DFT results

| crystal | space group | case | theory | remark | result |
|---|---|---|---|---|---|
| Y5SbBi4 | Immm | neutral Bi vacancy (site 1 of 2), 30-atom cell | r2SCAN | - | mean density of states in a window of roughly ±0.4 eV centred on E_F 0.216 states/eV per atom |
| orthorhombic TiTaCo₄Pt₂ | Pmm2 | neutral Co vacancy (site 3 of 4), periodic cell with 32 atoms | PBEsol | - | mean density of states in a window of roughly ±0.4 eV centred on E_F 0.814 states/eV per atom; electron spin polarization in an energy window around E_F -44.84 %; total spin moment m_s of the cell 8.971 μB; largest single-site spin moment (m_max) 1.098 μB |
| cubic Ta₃NbNi₁₆Al₄ | P4̄3m | - | r2SCAN+rVV10 | - | mean density of states in a window of roughly ±0.4 eV centred on E_F 0.766 states/eV per atom |
| rhombohedral ZrCo₃B₂ | R3̄m | Ti substitutional on Zr (site 1 of 2), 1/6 substitution | vdW-DF-cx | - | mean density of states in a window of roughly ±0.4 eV centred on E_F 0.583 states/eV per atom |
| Zr3V2C5 | C2/m | Ge substituting for C (next to 3 V and 3 Zr), 1 in 15 | optB88-vdW | - | mean density of states in a window of roughly ±0.4 eV centred on E_F 0.341 states/eV per atom |
| monoclinic PtSeTe | P2₁/m | - | vdW-DF-cx | - | mean density of states in a window of roughly ±0.4 eV centred on E_F 0.349 states/eV per atom |
| Pt5ZnAs | P4/mmm | P substituting for As, 1 in 4 | MS0 | - | mean density of states in a window of roughly ±0.4 eV centred on E_F 0.434 states/eV per atom |
| tetragonal LaIrSiP | P4/nmm | Cu substitutional on Ir, 1/8 substitution | HSE06 | - | mean density of states in a window of roughly ±0.4 eV centred on E_F 0.291 states/eV per atom |
| tetragonal BaCaRh₂Ge₂ | P4mm | Sb substitutional on Ge (site 2 of 2), 1/8 substitution | r2SCAN-L | doubtful: the average over energy may be far from the value at the Fermi level itself, and can even change the other way | mean density of states in a window of roughly ±0.4 eV centred on E_F 0.528 states/eV per atom |
| IrNi3Si2 | Pmc21 | - | r2SCAN+rVV10 | - | mean density of states in a window of roughly ±0.4 eV centred on E_F 0.289 states/eV per atom |
| rhombohedral Ba₆IrPt₂ | R3̄ | La substitutional on Ba, 1/24 substitution | PBEsol | - | mean density of states in a window of roughly ±0.4 eV centred on E_F 0.665 states/eV per atom |
| tetragonal IrPt₂Al₃ | I4/mmm | neutral Ir-on-Pt antisite (next to 8 Al and 4 Ir), periodic cell with 24 atoms | rev-vdW-DF2 | - | mean density of states in a window of roughly ±0.4 eV centred on E_F 0.219 states/eV per atom |
| tetragonal RuPtNi₂Al₄ | P4/mmm | - | LDA | - | mean density of states in a window of roughly ±0.4 eV centred on E_F 0.388 states/eV per atom |
| hexagonal Cu₆AuSn | P6̄m2 | - | r2SCAN | - | mean density of states in a window of roughly ±0.4 eV centred on E_F 0.294 states/eV per atom |
| IrPd5 | P-6m2 | Ag substituting for Pd (site 2 of 3), 1 in 45 | HSE06 | - | mean density of states in a window of roughly ±0.4 eV centred on E_F 1.237 states/eV per atom |
| Zr6NbRh5 | C2/m | Mn substituting for Zr (next to 2 Nb and 6 Rh), 1 in 12 | optB88-vdW | - | mean density of states in a window of roughly ±0.4 eV centred on E_F 0.781 states/eV per atom; electron spin polarization in an energy window around E_F 3.03 %; total spin moment m_s of the cell 4.091 μB; largest single-site spin moment (m_max) 3.555 μB |
| monoclinic Ta₂PdS₆ | C2/m | Zr substitutional on Ta, 1/6 substitution | HSE06+D3(BJ) | - | mean density of states in a window of roughly ±0.4 eV centred on E_F 0.137 states/eV per atom |
| rhombohedral SnGe₃Pb₃C₃ | R3m | - | rVV10 | - | mean density of states in a window of roughly ±0.4 eV centred on E_F 0.420 states/eV per atom |
| AlB2-type zirconium boride | P6/mmm | S substitutional on B, 1/16 substitution | PBEsol | - | mean density of states in a window of roughly ±0.4 eV centred on E_F 0.247 states/eV per atom |
| tetragonal Ba₂Pd₃AuSn₄ | P4̄m2 | - | vdW-DF2 | - | mean density of states in a window of roughly ±0.4 eV centred on E_F 0.551 states/eV per atom |
| orthorhombic TiMo₅IrAg | Pmm2 | - | PBEsol | - | mean density of states in a window of roughly ±0.4 eV centred on E_F 0.991 states/eV per atom |
| tetragonal HfPt₆Ga | P4/mmm | - | HISS | - | mean density of states in a window of roughly ±0.4 eV centred on E_F 0.376 states/eV per atom |
| NpB2 | P6/mmm | neutral Np vacancy, 24-atom cell | LDA | - | mean density of states in a window of roughly ±0.4 eV centred on E_F 1.106 states/eV per atom; electron spin polarization in an energy window around E_F -2.51 %; total spin moment m_s of the cell 1.069 μB; largest single-site spin moment (m_max) 1.132 μB |
| ε-titanium(II) oxide | - | In substitutional on Ti (6-fold site), 1/18 substitution | HSE06 | - | mean density of states in a window of roughly ±0.4 eV centred on E_F 0.105 states/eV per atom |
| tetragonal Ba₂CuGa₇ | P4mm | - | r2SCAN+SOC | doubtful | mean density of states in a window of roughly ±0.4 eV centred on E_F 0.331 states/eV per atom |
| Ba4Mg5La | P4/mmm | neutral Ba vacancy (8-fold site), 40-atom cell | PBEsol | - | mean density of states in a window of roughly ±0.4 eV centred on E_F 1.029 states/eV per atom |
| orthorhombic Ba₂Au₃Ge | Pmm2 | - | HSE06 | - | mean density of states in a window of roughly ±0.4 eV centred on E_F 0.418 states/eV per atom |
| rhombohedral Nb₄MoS₁₀ | R3m | neutral S vacancy (site 5 of 10), periodic cell with 45 atoms | rev-vdW-DF2 | - | mean density of states in a window of roughly ±0.4 eV centred on E_F 0.548 states/eV per atom |
| orthorhombic PtCu | Pmc2₁ | - | v2-sregTM | - | mean density of states in a window of roughly ±0.4 eV centred on E_F 0.696 states/eV per atom |
| hexagonal TiFe₆Sn₆ | P6/mmm | - | r2SCAN+rVV10 | not the ground state | mean density of states in a window of roughly ±0.4 eV centred on E_F 0.442 states/eV per atom; electron spin polarization in an energy window around E_F -24.46 %; largest single-site spin moment (m_max) 2.660 μB |
| hexagonal Sr₂NiCuSb₂ | P6̄m2 | - | PBEsol | doubtful | mean density of states in a window of roughly ±0.4 eV centred on E_F 0.445 states/eV per atom |
| Y6GaAs2Se3 | C2/m | - | r2SCAN+SOC | - | mean density of states in a window of roughly ±0.4 eV centred on E_F 0.278 states/eV per atom |